DFT results

When Te in No. 221 (P = 1.5 GPa) is calculated with GW (G0W0 from PBEsol), the DOS within ~0.2 eV of EF is 0.540 states/eV per atom and the mean magnitude of the group velocity on the Fermi surface is 16.10 10⁵ m/s.
We ran r2SCAN+D4 on CsBe4Bi3 in P4/mmm and found that its DOS within ~0.2 eV of EF is 0.048 states/eV per atom.